Computed values

Within DD-PBE0 on HSE06 geometries, gold on a lattice site (Au_Si) in Si (charge +1, spin 1, about Cs symmetry, nucleus: Si with 4 Si at 2.34 to 2.36 Å, 3.88 Å from the atom with the most spin, mean of 2 alike) (remark: the ground state is unsure) is found to have a net unpaired spin inside the atomic Voronoi polyhedron of 0.037 electrons.